{"compound": "orthorhombic Sc12Ni5In", "space_group": "Immm, No. 71", "method": "DFT-r2SCAN", "density of states at the Fermi level [per eV per atom]": 0.93}
{"compound": "tetragonal Mg3PdAg2", "space_group": "P4/mmm, No. 123", "method": "DFT-r2SCAN", "wavelength of the reflectance dip [nm]": 490, "R at the reflectance dip [%]": 67}
{"compound": "tetragonal WCoNi2", "space_group": "I-4m2, No. 119", "method": "DFT-r2SCAN", "largest magnetic moment from the spin density integrated over an atomic sphere [μ_B]": 1.04}
{"compound": "triclinic C12H10BrNO", "space_group": "P-1, No. 2", "method": "r2SCAN+rVV10", "enthalpy of formation [eV per atom]": -0.04}
{"compound": "tetragonal Mg5Au4Al", "space_group": "P4/mmm, No. 123", "method": "DFT-r2SCAN", "density of states at the Fermi level [per eV per atom]": 0.30}
{"compound": "rhombohedral Hf2Rh3In2", "space_group": "R-3m, No. 166", "method": "DFT-r2SCAN", "average partial charge on hafnium by Bader partitioning [e]": 1.69, "average partial charge on rhodium by Bader partitioning [e]": -1.31, "average partial charge on indium by Bader partitioning [e]": 0.28}
{"compound": "monoclinic La2AgIn2", "space_group": "C2/m, No. 12", "method": "DFT-r2SCAN", "calculated E_gap [eV]": 0.00}
{"compound": "monoclinic CaZn2(OH)6·2H2O", "space_group": "P21/c, No. 14", "method": "DFT-r2SCAN", "energy spacing of the two uppermost valence bands [eV]": 0.00}
{"compound": "triclinic Ti2ON2", "space_group": "P1, No. 1", "method": "DFT-r2SCAN", "enthalpy of formation [eV per atom]": -2.13}
{"compound": "tetragonal Ba2CuTeO6", "space_group": "I4/mmm, No. 139", "method": "DFT-r2SCAN", "me* (∥ ab) [mₑ]": 1.6, "electron effective mass along [001] [mₑ]": 9.4}
{"compound": "Y2Rh2Ga", "space_group": "C2/c", "method": "DFT-r2SCAN", "average partial charge on yttrium by Bader partitioning [e]": 1.63, "average partial charge on rhodium by Bader partitioning [e]": -1.49, "average partial charge on gallium by Bader partitioning [e]": -0.28}
{"compound": "triclinic CaBi6O4(PO4)4", "space_group": "P-1, No. 2", "method": "DFT-r2SCAN", "zz component of the Ca electric-field-gradient tensor in its principal axis system [×10²¹ V/m²]": 2.62, "calcium electric field gradient (EFG) asymmetry parameter": 0.69, "magnitude of CQ(Ca) [MHz]": 2.59, "highest NQR transition frequency for Ca [MHz]": 0.526}
{"compound": "Tl2HfI4Cl2", "space_group": "C2/m", "method": "r2SCAN+rVV10", "average partial charge on thallium by Bader partitioning [e]": 0.70, "average partial charge on hafnium by Bader partitioning [e]": 2.23, "average partial charge on iodine by Bader partitioning [e]": -0.56, "average partial charge on chlorine by Bader partitioning [e]": -0.69}
{"compound": "monoclinic CaPtAuSb2", "space_group": "P21/m, No. 11", "method": "DFT-r2SCAN", "enthalpy of formation [eV per atom]": -0.66}
{"compound": "Ca2Ir5InSi2", "space_group": "P4/mbm", "method": "DFT-r2SCAN", "450 nm reflectance [%]": 46, "550 nm reflectance [%]": 59, "633 nm reflectance [%]": 60, "650 nm reflectance [%]": 61}
{"compound": "Tl2FeBr2F2", "space_group": "C2/m", "method": "r2SCAN+U+rVV10", "enthalpy of formation [eV per atom]": -1.59}
{"compound": "trigonal Pt3P2S8", "space_group": "P-3m1, No. 164", "method": "r2SCAN+rVV10", "convex hull distance ΔE_hull [meV/atom]": 53, "cohesive energy of the solid [eV per atom]": 4.21, "density [g cm⁻³]": 4.88, "E_form (SOC) [eV per atom]": -0.337}
{"compound": "ψ-Au3In2", "method": "DFT-r2SCAN", "remark": "elastically unstable", "density [g cm⁻³]": 12.8}
{"compound": "V2Ni9Al", "space_group": "P4/mmm", "method": "DFT-r2SCAN", "ωp [eV]": 2.13, "Fermi velocity vF (rms) [×10⁵ m/s]": 1.57, "product of electrical resistivity ρ and carrier mean free path λ [×10⁻¹⁶ Ω m²]": 20.2, "plasma frequency along the direction where it is lowest [eV]": 1.50, "largest intraband plasma frequency [eV]": 2.38, "product of resistivity and electron mean free path along the most favourable axis [×10⁻¹⁶ Ω m²]": 15.7}
{"compound": "triclinic C15H19BBr2Fe", "space_group": "P-1, No. 2", "method": "r2SCAN+rVV10 shifted to the HSE06 gap", "principal refractive index at 589 nm (axis inclined 33° to c)": 1.78, "n(589 nm) at 39° from the b axis": 1.80, "refractive index for 589 nm light polarised at an angle of 16° to the a-axis": 1.90}
{"compound": "orthorhombic CaLaPtZn", "space_group": "Amm2, No. 38", "method": "DFT-r2SCAN", "wavelength of the reflectance dip [nm]": 510, "R at the reflectance dip [%]": 42}
{"compound": "TiAgAl", "space_group": "Cmcm", "method": "DFT-r2SCAN", "unscreened Drude plasma energy [eV]": 3.49, "minimum unscreened ħω_p over polarizations [eV]": 2.01, "energy of the lowest-lying plasmon [eV]": 13.27, "solar energy absorption of an opaque layer [%]": 43, "daylight transmission at 10 nm thickness [%]": 19, "hyperbolic bandwidth [eV]": 0.00}
{"compound": "trigonal Tl2GeF6 (thallium hexafluorogermanate)", "space_group": "P-3m1, No. 164", "method": "DFT-r2SCAN", "volume [Å3/atom]": 15.9}
{"compound": "trigonal Cd2MnBr6", "space_group": "P-31m, No. 162", "method": "DFT-HSE06", "calculated min. direct gap [eV]": 3.92}
{"compound": "Hf4RuZn3", "space_group": "P4/mmm", "method": "DFT-r2SCAN", "B0 [GPa]": 142}
{"compound": "Tl2ErInI6", "space_group": "R3", "method": "r2SCAN+rVV10", "me* (DOS) [mₑ]": 4.1, "conduction-band effective DOS at room temperature [per cm³]": 2.1e+20, "E_CB2 − E_CB1 [eV]": 0.10, "effective hole mass [mₑ]": 0.91, "hole DOS mass mdh [mₑ]": 0.94, "effective DOS Nv (T = 300 K) [per cm³]": 2.3e+19}
{"compound": "rhombohedral BaSrPtGa", "space_group": "R3m, No. 160", "method": "r2SCAN+rVV10", "ε2^inter(3 eV)": 3.0, "ε2^inter(5 eV)": 3.2}
{"compound": "triclinic ordered Sb2Se2.625S0.375", "space_group": "P-1, No. 2", "method": "r2SCAN+rVV10", "me* (DOS) [mₑ]": 1.3, "conduction-band effective DOS at room temperature [per cm³]": 3.8e+19, "E_CB2 − E_CB1 [eV]": 0.00, "effective hole mass [mₑ]": 1.2, "hole DOS mass mdh [mₑ]": 2.3, "effective DOS Nv (T = 300 K) [per cm³]": 8.7e+19}
{"compound": "tetragonal Eu4AsSe3", "space_group": "I4/mmm, No. 139", "system": "151Eu Mössbauer parameters", "method": "r2SCAN+rVV10", "⟨δ⟩ relative to EuF3 [mm/s]": -8.9}
{"compound": "monoclinic Sc4GeAs2Se", "space_group": "P2/m, No. 10", "method": "DFT-r2SCAN", "elastic shear modulus [GPa]": 55.2, "modulus of elasticity in tension [GPa]": 137, "Poisson's ratio": 0.24, "density [g cm⁻³]": 4.84, "bulk modulus (K) [GPa]": 87.3, "elastic anisotropy (universal index)": 0.52}
{"compound": "tetragonal MoNiRhPt", "space_group": "I-4m2, No. 119", "method": "DFT-r2SCAN", "average partial charge on molybdenum by Bader partitioning [e]": 1.08, "average partial charge on nickel by Bader partitioning [e]": 0.03, "average partial charge on rhodium by Bader partitioning [e]": -0.33, "average partial charge on platinum by Bader partitioning [e]": -0.78}
{"compound": "monoclinic PdIrTe4", "space_group": "P2/m, No. 10", "method": "r2SCAN+rVV10", "unscreened Drude plasma energy [eV]": 4.10, "minimum unscreened ħω_p over polarizations [eV]": 3.24, "energy of the lowest-lying plasmon [eV]": 18.95, "localised surface plasmon Q factor (−ε1/ε2) for 633 nm light": 0.11, "solar energy absorption of an opaque layer [%]": 41, "daylight transmission at 10 nm thickness [%]": 22}